First-principles data

crystal & system & theory & remark & result \\
\hline
SiMe3(NMe2) adsorbed on bare Si(111), with adatoms and rest atoms (2×2) & molecularly adsorbed at 0.65 per nm² & r2SCAN+rVV10 & - & net atoms-in-molecules (Bader) charge on the adsorbate -0.01 e; E$_{vac}$(after adsorption) − E$_{vac}$(before adsorption) -1.46 eV \\
CHNC adsorbed on the Pt(111) surface & - & rev-vdW-DF2 & - & net QTAIM charge on the adsorbate -0.18 e; work-function difference between the surface with and without the adsorbate, one adsorbate per 1.29 nm² -0.20 eV; largest harmonic frequency of the adsorbed species 3018 cm⁻¹ \\
atomic Si adsorbed on Si-terminated Mo3Si(110) precovered with 17.7 F per nm² & 1.35 nm² cell & rev-vdW-DF2 & the surface itself rearranges; the layer rearranges into a higher form than its reference, and a lower one may exist; an adsorbed state may be short-lived & net QTAIM charge on the adsorbate 0.11 e; work function change upon adsorption, ΔΦ -0.04 eV; largest harmonic frequency of the adsorbed species 358 cm⁻¹ \\
CHC(O)CCO adsorbed on Ir(100) & - & rev-vdW-DF2 & - & net QTAIM charge on the adsorbate -0.64 e; work-function difference between the surface with and without the adsorbate, one adsorbate per 1.19 nm² 0.58 eV; largest harmonic frequency of the adsorbed species 2979 cm⁻¹ \\
CH$_{3}$ adsorbed on the (211) face of rhodium with an existing adlayer of 1.7 EtCp/nm² & slab cell with a surface area of 1.78 nm² & rev-vdW-DF2 & - & net QTAIM charge on the adsorbate -0.22 e; work function change upon adsorption, ΔΦ -0.05 eV; largest harmonic frequency of the adsorbed species 3001 cm⁻¹ \\
Ir(Me-amd) adsorbed on Si-terminated IrSi(011) (axes b < a < c) precovered with 15.3 Si per nm² & 1.57 nm² cell, Me-amd: N,N'-dimethylacetamidinate & rev-vdW-DF2 & the surface itself rearranges; the layer rearranges into a higher form than its reference, and a lower one may exist; the layer is metastable & net QTAIM charge on the adsorbate -2.04 e; work function change upon adsorption, ΔΦ -1.05 eV; largest harmonic frequency of the adsorbed species 3077 cm⁻¹ \\
SiH$_{2}$Cl$_{2}$/Ge(111):Cl, with each top-layer Ge bonded to a single Cl & molecularly adsorbed at 0.80 per nm² & r2SCAN+rVV10 & - & net atoms-in-molecules (Bader) charge on the adsorbate 0.01 e; E$_{vac}$(after adsorption) − E$_{vac}$(before adsorption) -0.11 eV \\
adsorbed NH$_{3}$ on Ru(0001) with preadsorbed CO at 9.8 per nm² & slab cell with a surface area of 1.02 nm² & rev-vdW-DF2 & - & net QTAIM charge on the adsorbate 0.23 e; work function change upon adsorption, ΔΦ -0.28 eV; largest harmonic frequency of the adsorbed species 3367 cm⁻¹ \\
SiH$_{3}$SiH$_{2}$SiH$_{2}$ on the Si-terminated CoSi$_{2}$(111) surface bearing 3.4 acetylacetonate ligands per nm² & 1.49 nm² cell, acac: acetylacetonate & rev-vdW-DF2 & the surface itself rearranges; the layer has a lower arrangement that the search missed & net QTAIM charge on the adsorbate -0.25 e; work function change upon adsorption, ΔΦ 0.20 eV; largest harmonic frequency of the adsorbed species 2187 cm⁻¹ \\
atomic O adsorbed on Mo(110) precovered with 1.8 CH2CHCHCH2 per nm² & 1.12 nm² cell & rev-vdW-DF2 & the layer has a lower arrangement that the search missed & net QTAIM charge on the adsorbate -1.09 e; work function change upon adsorption, ΔΦ 0.02 eV; largest harmonic frequency of the adsorbed species 503 cm⁻¹ \\
NH2 adsorbed on Al-terminated D023-ZrAl3(110) & - & rev-vdW-DF2 & - & net QTAIM charge on the adsorbate -0.88 e; work-function difference between the surface with and without the adsorbate, one adsorbate per 1.47 nm² -0.35 eV; largest harmonic frequency of the adsorbed species 3405 cm⁻¹ \\
Al(CH$_{3}$)$_{2}$ on CH$_{3}$-covered, Al-terminated RuAl(100) (CH$_{3}$ coverage 6.5 nm⁻²) & slab cell with a surface area of 1.07 nm² & rev-vdW-DF2 & the layer rearranges into a higher form than its reference, and a lower one may exist; an adsorbed state may be short-lived & net QTAIM charge on the adsorbate 0.43 e; work function change upon adsorption, ΔΦ -0.37 eV; largest harmonic frequency of the adsorbed species 3025 cm⁻¹ \\